DFT results

With LAK on r2SCAN geometries, we obtain for a Zn atom (with a share of the trapped electrons; neighbours O at 1.91 Å; nearest metal Zn at 2.35 Å; 4.54 Å from the defect) at an O vacancy holding one H (charge -1; as H on metal; the missing O was bonded to 1 In, 2 Ga and 1 Zn; nearest metals Ga at 1.9 Å, Ga at 2.2 Å, In at 2.3 Å, Ga at 2.9 Å and Zn at 3.0 Å) in amorphous InGaZnO4 of low density (4.75 g/cm³) (remark: such values missed their lab check; a learned potential made the glass; metals trap two of the electrons, and in HSE06 such forms are almost never as stable as charge +1) a quadrupole coupling C_Q of ⁶⁷Zn of -47.6 MHz and a field-gradient asymmetry η of 0.10.